Calculated properties

hexagonal ScHf₃Nb₂ [P-62m] was studied in rev-vdW-DF2, where its heat of formation equals 0.13 eV per atom.

Within GGA-PBEsol, tetragonal Sc₆AlSn [P4/mmm] is found to have an electronic density of states near the Fermi level (within about 0.2 eV) of 1.665 states/eV per atom, a Voigt–Reuss–Hill shear modulus of 39.38 GPa, a Hill-averaged Young's modulus of 99.18 GPa, a C11 of 106.0 GPa, a C12 of 50.24 GPa and a C13 of 50.40 GPa.